Simulation summary

At the HISS level, CuOF (C2/m) (on the lattice of AgOF) shows a total magnetic moment per atom of 0.3 μB/atom.

According to DFT-r2SCAN, Ag4Y3SbO4S4 (I4mm) (on the lattice of Ag4Bi3SbO4S4) has a directional harmonic mean hole mass ⟨1/mh*⟩⁻¹ of 1.048 m_e.

According to DFT-PBEsol, NaTaO3 (Pnma) (at 3 GPa) (remark: doubtful) has a directional harmonic mean hole mass ⟨1/mh*⟩⁻¹ of 2.399 m_e.

According to LAK, VFe5S8 (Pm) (at 10 GPa) has a density of electronic states g(E) within roughly 0.4 eV on either side of the Fermi level of 0.505 states/eV per atom.